{"formula": "HfScP2", "sg": "No. 123", "xc": "SevenNet-0 (machine-learned potential)", "lowest optical phonon at the zone centre (negative if imaginary) [cm⁻¹]": 90.98}
{"formula": "L12 InAg3", "case": "shear strain of +1.12% between the [001] and [110] directions", "xc": "r2SCAN meta-GGA", "lowest optical phonon at the zone centre (negative if imaginary) [cm⁻¹]": 88.92}